Calculated properties

Compound  Symmetry  Case  Theory  Remark  Result
MgGeN2  P21/c  -  r²SCAN  -  reciprocal of the direction-averaged inverse hole effective mass 1.032 m₀
CoNiAs  F-43m  -  r²SCAN  -  formation enthalpy -0.11 eV atom⁻¹
Mn3Ni  Fmmm  Al substituting for Ni, 1 in 8  GGA-PBEsol  doubtful  unit-cell edge length a 4.972 angstrom; b-axis lattice constant 4.973 angstrom; c 13.91 angstrom; mean dopant-site bond length (CN = 12) 2.530 angstrom; ΔV_atom/V_atom 1.450 %
ScZr2InN  P4/mmm  -  r2SCAN+rVV10  -  density of states N(E) averaged over approximately E_F ± 0.4 eV 0.626 states/eV per atom
Ag3Sr5  Fmmm  neutral Ag interstitial, 32-atom cell  r²SCAN  -  density of states N(E) averaged over approximately E_F ± 0.4 eV 0.666 states/eV per atom
Pd2LaSrAs2  P-3m1  Na substitutional on Sr, 1 in 4  GGA-PBEsol  -  ΔE_sub 2.00 eV
Ga2Pt4FeMn  P4/mmm  Al substitutional on Fe, 1 in 4  r2SCAN+rVV10  -  density of states N(E) averaged over approximately E_F ± 0.4 eV 0.352 states/eV per atom; spin polarization ratio near the Fermi energy -31.69 %; M_tot per cell 28.46 Bohr magnetons; maximum local spin moment 4.097 Bohr magnetons
zircon-type VLuO4  I41/amd  Cd substitutional on vanadium, 1 in 6  r²SCAN  -  ΔE_sub 12.49 eV
Sn3TaSSe7  Pm  two-dimensional structure, 1 layer  rVV10  -  cleaving energy 0.37 J/m^2
Ca3Zn2Si4  C2/m  -  HISS  -  theoretical band gap 0.00 eV
MoNa2Cl4F2  C2/m  -  GGA-PBEsol  -  density of states N(E) averaged over approximately E_F ± 0.4 eV 0.350 states/eV per atom; spin polarization ratio near the Fermi energy 99.39 %; maximum local spin moment 1.596 Bohr magnetons
YCuMo2O8  P-1  -  GW (G₀W₀@r2SCAN)  doubtful: the cell's symmetry or starting geometry may have kept it from a lower structure  theoretical band gap 1.58 eV
Sn2Al3CoLa3  P31m  neutral Co on the La site, 27-atom cell, from the pure elements  HSE  doubtful: it includes the strain energy of another functional's geometry  E_form 1.58 eV
Ir2TiCaGe (100)  I-4m2  8.1 Å film  r²SCAN  -  density of states N(E) averaged over approximately E_F ± 0.2 eV 0.641 states/eV per atom
Rh3BaB2  P6/mmm  Fe substitutional on Rh, 1 in 18  HSE  -  density of states N(E) averaged over approximately E_F ± 0.4 eV 0.188 states/eV per atom
ScRbGeCl6 (11-20)  P312  13.3 Å film  HSE  -  E_vac − E_CBM 2.68 eV